Zn and Ti co-doped wurtzite AlN (16.7% and 16.7% of cation sites, respectively), (0001) growth plane, +3% biaxial strain, disorder represented by a single quasi-random Al$_{32}$Zn$_{8}$Ti$_{8}$N$_{48}$ supercell
functional: DFT (LDA)
remark: not checked against measurements
ε$_{⊥}$(0) relative to c at fixed strain: 10.99
low-frequency dielectric constant for E ∥ c, clamped cell: 15.27

uncovered (111) face of iridium, Al atom (bonded to 2 Cl and C, and to 3 Ir of the surface) of intact adsorbed AlMeCl2, areal coverage of 0.98 per square nanometer
functional: RPBE ΔSCF on r2SCAN+rVV10 geometries
remark: its lab check passed, but had no case like this; its calibration, in a metal, may not carry over
Al 2p3/2 BE (vs. E$_{F}$, one-point calibration to experiment): 73.50 eV

a-InGaZnO$_{4}$, Zn atom (bonded to 4 O; 3.42 Å from the defect) at interstitial H (charge +1; as a hydroxyl; nearest metals In at 2.6 Å, In at 2.7 Å, Ga at 3.0 Å, Ga at 3.0 Å and Zn at 3.4 Å)
functional: HSE06 on r2SCAN geometries
remark: such values missed their lab check; a learned potential made the glass
C_Q(⁶⁷Zn): 25.0 MHz

amorphous Al2O3 with 7.2 OH per nm², reaction MeSH → SMe* + H* (by S-H scission; MeSH = methanethiol), 1.11 nm² cell
functional: HSE06-D3(BJ)//r2SCAN+rVV10
remark: not checked against measurements; one patch of a glass that a learned potential made; the slab has a lower form
final-state energy with products adsorbed, relative to reactants at infinite separation: -0.43 eV

a-SiO$_{2}$ with a surface OH coverage of 4.1 per nm², methoxo(methyl)bis(methylcyclopentadienyl)hafnium adsorbed on a full inhibitor layer of trimethoxy(propyl)silane (bound by Si(nPr)(OMe)3 + H* → SiC5H13O2* + CH4O; 2.8 per nm²), 1.45 nm² supercell, gas pressure 10 Pa
functional: transition-state theory on HSE06-D3(BJ)//r2SCAN+rVV10
remark: not checked against measurements; one patch of a glass that a learned potential made; the slab has a lower form; with estimated vibrations
log10 of the equilibrium site occupancy (fraction of sites) by the intact molecule at 250 °C, neglecting reactions: -8.6

surface reaction SiICH$_{2}$CHCH$_{2}$_ads → CH$_{2}$CHCH$_{2}$_ads + SiI_ads on NiSi$_{2}$(111), Si termination
functional: rev-vdW-DF2
remark: not checked against measurements
ΔE of reaction with adsorbates at infinite separation: 0.33 eV

Cl adsorbed on clean Ge(100)-p(2×2) with tilted dimers, 1.6 atoms/nm², reaction 1/2 Cl2(g) → Cl(surface), surface area of 1.28 nm² per cell
functional: rev-vdW-DF2//r2SCAN+rVV10
remark: r2SCAN+rVV10 missed its lab check on metals
mean reaction energy between zero coverage and this coverage: -2.02 eV

non-crystalline Al$_{2}$O$_{3}$ on (001)-oriented SnO, O atom (bonded to 4 Sn at 2.18 to 2.24 Å; 7.6 Å into the SnO from the interface) in a stack
functional: r2SCAN ΔSCF on HSE06+D3(BJ) geometries
remark: atoms' shifts narrowly missed their lab check; one small model of the interface
E$_{B}$ − ⟨E$_{B}$⟩ for O 1s (average taken inside the SnO): 0.01 eV

gas-phase reaction InCl3 + HF → InFCl2 + HCl
functional: transition-state theory on r2SCAN-D4//ωB97M-V
remark: not checked against measurements; the saddle lies below the separated products; the barrier from the reactants' complex may be much higher
log10(k′/s⁻¹), with k′ the pseudo-first-order rate constant at 100 Pa co-reactant and 200 °C: 2.0
log10(k′/s⁻¹), with k′ the pseudo-first-order rate constant at 100 Pa co-reactant and 300 °C: 3.0
log10(k′/s⁻¹), with k′ the pseudo-first-order rate constant at 100 Pa co-reactant and 400 °C: 3.6

In-Ga-Zn oxide (amorphous, 5:1:6 metal atomic ratio), O atom (bonded to 3 Zn; 3.59 Å from the defect) at interstitial H (charge -1; as H on metal; nearest metals Zn at 1.7 Å, Zn at 1.8 Å, Zn at 2.7 Å, Zn at 3.1 Å and Zn at 3.2 Å)
functional: HSE06 on r2SCAN geometries
remark: such values missed their lab check; a learned potential made the glass; usually not the lowest form at this charge
NQCC C_Q for ¹⁷O: 4.37 MHz

amorphous oxide of In and Ga in the atomic ratio 3:1, O atom (bonded to 3 In; 2.65 Å from the defect) at interstitial H (charge -1; as a hydroxyl; nearest metals In at 2.6 Å, In at 2.6 Å, In at 3.2 Å, Ga at 3.2 Å and In at 3.3 Å)
functional: HSE06 on r2SCAN geometries
remark: such values missed their lab check; a learned potential made the glass; it may ionize in a larger cell; metals trap two of the electrons, and in HSE06 such forms are almost never as stable as charge +1
NQCC C_Q for ¹⁷O: 3.18 MHz

gaseous GaMe(hfac), name: (hexafluoroacetylacetonato)(methyl)gallium
functional: B2GP-PLYP-D3(BJ)//ωB97X-D3(BJ)
remark: not checked against measurements
vertical IE: 7.05 eV
IP_ad: 6.63 eV
VEA: 0.79 eV